Computed values

Within r2SCAN, Lu3SnC (Pm-3m) is found to have a formation energy of -0.81 eV per atom.

Within r2SCAN, Al<sub>3</sub>P<sub>2</sub>As (Pmm2) is found to have a formation energy of -0.70 eV per atom.